crystal; symmetry; case; theory; remark; result
MnP-type zirconium monotelluride; Pnma, No. 62; -; r²SCAN+rVV10; -; "Drude plasma frequency for E ∥ a 1.99 eV; plasma frequency ω_p along b 2.25 eV; c-axis plasma energy ħω_p 1.69 eV; largest principal value of the plasma frequency tensor 2.25 eV"
Y3CrO6; R-3; temperature: 300, grain: 20; r²SCAN; without scattering by spins; "κ_L along the highest-κ direction at room temperature (r2SCAN, BTE) 13.89 W/m·K; directionally averaged lattice thermal conductivity κ_l at room temperature for a monoisotopic composition (Peierls–Boltzmann equation, r2SCAN) 13.08 W/m·K; lattice contribution to the thermal conductivity along a at room temperature (Boltzmann transport, r2SCAN functional) 13.89 W/m·K; κ_ph(300 K) parallel to b from the Peierls–Boltzmann equation at the r²SCAN level 13.89 W/m·K; c-axis phonon thermal conductivity κ_ph at room temperature (Boltzmann transport equation, r²SCAN meta-GGA) 11.42 W/m·K"